{"formula": "amorphous InGaZnO4 quenched at 270 K/ps", "case": "Ga atom (bonded to 4 O at 1.84 to 1.94 Å), non-defective cell, melt-quench realization 2", "xc": "DFT-r2SCAN", "remark": "such values missed their lab check; a learned potential made the glass; the sign means little, as η is near 1", "⁷¹Ga quadrupolar coupling constant C_Q [MHz]": 28.5, "asymmetry parameter η of the electric field gradient tensor": 0.95}
{"formula": "amorphous multicomponent oxide with In, Ga and Zn cations in a mole ratio of 1:2:1", "case": "Ga atom (bonded to 4 O at 1.84 to 1.85 Å), non-defective cell, melt-quench realization 1", "xc": "DFT-r2SCAN", "remark": "such values missed their lab check; a learned potential made the glass", "⁷¹Ga quadrupolar coupling constant C_Q [MHz]": 10.8, "asymmetry parameter η of the electric field gradient tensor": 0.65}
{"formula": "amorphous In-Ga-Zn oxide (In:Ga:Zn = 4:1:1)", "case": "Ga atom (bonded to 4 O; 3.44 Å from the defect) at an O vacancy holding two H (charge 0; as two H on metals; the missing O was bonded to 3 In and 1 Ga; nearest metals In at 2.2 Å, In at 2.2 Å, In at 2.2 Å, Ga at 2.3 Å and In at 3.1 Å)", "xc": "LAK on r²SCAN geometries", "remark": "such values missed their lab check; a learned potential made the glass; the sign means little, as η is near 1", "⁷¹Ga quadrupolar coupling constant C_Q [MHz]": 17.8}
{"formula": "amorphous oxide of Ga and Zn in the atomic ratio 1:2", "case": "Ga atom (bonded to 4 O; 3.87 Å from the defect) at an O vacancy (charge +2; the missing O was bonded to 2 Ga and 2 Zn; nearest metals Ga at 2.1 Å, Zn at 2.4 Å, Zn at 2.8 Å, Ga at 3.0 Å and Zn at 3.4 Å)", "xc": "DFT-r2SCAN", "remark": "such values missed their lab check; a learned potential made the glass; includes a lasting rearrangement of the glass", "⁷¹Ga quadrupolar coupling constant C_Q [MHz]": -16.5, "asymmetry parameter η of the electric field gradient tensor": 0.80}
{"formula": "amorphous oxide of Ga and Zn in the atomic ratio 5:1", "case": "Ga atom (bonded to 4 O; 3.69 Å from the defect) at an O vacancy (charge +2; the missing O was bonded to 3 Ga; nearest metals Ga at 2.3 Å, Ga at 2.3 Å, Ga at 2.6 Å, Ga at 2.8 Å and Ga at 3.5 Å)", "xc": "LAK on r²SCAN geometries", "remark": "such values missed their lab check; a learned potential made the glass", "⁷¹Ga quadrupolar coupling constant C_Q [MHz]": 7.7}
{"formula": "amorphous Ga2O3", "case": "Ga atom (bonded to 4 O; 3.77 Å from the defect) at interstitial H (charge -1; as H on metal; nearest metals Ga at 1.6 Å, Ga at 2.5 Å, Ga at 2.6 Å, Ga at 2.8 Å and Ga at 3.7 Å)", "xc": "LAK on r²SCAN geometries", "remark": "such values missed their lab check; a learned potential made the glass; usually not the lowest form at this charge; includes a lasting rearrangement of the glass", "⁷¹Ga quadrupolar coupling constant C_Q [MHz]": -12.8}
{"formula": "amorphous multicomponent oxide with In, Ga and Zn cations in a mole ratio of 4:2:3", "case": "Ga atom (bonded to 5 O; 2.77 Å from the defect) at interstitial H (charge +1; as a hydroxyl; nearest metals Zn at 2.5 Å, Zn at 2.5 Å, In at 2.5 Å, Ga at 2.8 Å and Ga at 2.8 Å)", "xc": "LAK on r²SCAN geometries", "remark": "such values missed their lab check; a learned potential made the glass", "⁷¹Ga quadrupolar coupling constant C_Q [MHz]": -13.9}
{"formula": "amorphous In-Ga-Zn oxide (In:Ga:Zn = 1:3:2)", "case": "Ga atom (bonded to 4 O at 1.83 to 1.87 Å), defect-free, quenched sample 4", "xc": "HSE06 on r²SCAN geometries", "remark": "such values missed their lab check; a learned potential made the glass", "⁷¹Ga quadrupolar coupling constant C_Q [MHz]": -13.0}
{"formula": "amorphous multicomponent oxide with In, Ga and Zn cations in a mole ratio of 1:4:1", "case": "Ga atom (bonded to 5 O; to 4 O without the defect; 3.49 Å from the defect) at an O vacancy (charge +2; the missing O was bonded to 3 Ga; nearest metals Ga at 1.8 Å, Ga at 2.1 Å, Ga at 2.3 Å, In at 2.8 Å and Ga at 3.3 Å)", "xc": "LAK on r²SCAN geometries", "remark": "such values missed their lab check; a learned potential made the glass; includes a lasting rearrangement of the glass", "⁷¹Ga quadrupolar coupling constant C_Q [MHz]": 15.3}
{"formula": "amorphous multicomponent oxide with In, Ga and Zn cations in a mole ratio of 2:1:1", "case": "Ga atom (neighbours O at 1.85, 1.87, 1.89 and 2.08 Å; H at 1.76 Å; nearest metal In at 3.12 Å; 1.76 Å from the defect) at interstitial H (charge -1; as H on metal; nearest metals Ga at 1.8 Å, In at 2.1 Å, Zn at 2.6 Å, Zn at 2.7 Å and In at 3.0 Å)", "xc": "LAK on r²SCAN geometries", "remark": "such values missed their lab check; a learned potential made the glass; usually not the lowest form at this charge", "⁷¹Ga quadrupolar coupling constant C_Q [MHz]": -11.9, "asymmetry parameter η of the electric field gradient tensor": 0.68}
{"formula": "amorphous oxide of In and Ga in the atomic ratio 3:1", "case": "Ga atom (bonded to 4 O at 1.83 to 1.91 Å) (the higher in coupling of 2 such), non-defective cell, melt-quench realization 3", "xc": "r²SCAN with semicore states", "remark": "such values missed their lab check; a learned potential made the glass; the sign means little, as η is near 1", "⁷¹Ga quadrupolar coupling constant C_Q [MHz]": 11.9}
{"formula": "amorphous multicomponent oxide with In, Ga and Zn cations in a mole ratio of 1:1:4", "case": "Ga atom (bonded to 4 O; 3.43 Å from the defect) at interstitial H (charge -1; as H on metal; nearest metals Zn at 1.6 Å, Zn at 1.8 Å, In at 2.9 Å, Zn at 3.0 Å and In at 3.3 Å)", "xc": "LAK on r²SCAN geometries", "remark": "such values missed their lab check; a learned potential made the glass; usually not the lowest form at this charge", "⁷¹Ga quadrupolar coupling constant C_Q [MHz]": -18.0}
{"formula": "amorphous oxide of In and Ga in the atomic ratio 1:1", "case": "Ga atom (bonded to 4 O; 3.57 Å from the defect) at an O vacancy (charge 0; the missing O was bonded to 2 In and 1 Ga; nearest metals In at 1.6 Å, In at 1.8 Å, Ga at 2.2 Å, Ga at 3.6 Å and Ga at 3.7 Å)", "xc": "HSE06 on r²SCAN geometries", "remark": "such values missed their lab check; a learned potential made the glass", "⁷¹Ga quadrupolar coupling constant C_Q [MHz]": 8.2}
{"formula": "amorphous multicomponent oxide with In, Ga and Zn cations in a mole ratio of 2:2:1", "case": "Ga atom (bonded to 4 O at 1.79 to 1.87 Å), non-defective cell, melt-quench realization 4", "xc": "LAK on r²SCAN geometries", "remark": "such values missed their lab check; a learned potential made the glass; the sign means little, as η is near 1", "⁷¹Ga quadrupolar coupling constant C_Q [MHz]": 17.0}
{"formula": "amorphous oxide of In and Ga in the atomic ratio 2:1", "case": "Ga atom (bonded to 4 O; 3.51 Å from the defect) at an O vacancy (charge +2; the missing O was bonded to 3 In and 1 Ga; nearest metals In at 2.1 Å, Ga at 2.1 Å, In at 2.4 Å, In at 2.7 Å and Ga at 3.1 Å)", "xc": "HSE06 on r²SCAN geometries", "remark": "such values missed their lab check; a learned potential made the glass", "⁷¹Ga quadrupolar coupling constant C_Q [MHz]": 24.5}
{"formula": "amorphous oxide of In and Ga in the atomic ratio 1:5", "case": "Ga atom (bonded to 4 O at 1.79 to 1.89 Å), non-defective cell, melt-quench realization 2", "xc": "r²SCAN with semicore states", "remark": "such values missed their lab check; a learned potential made the glass", "⁷¹Ga quadrupolar coupling constant C_Q [MHz]": -23.4}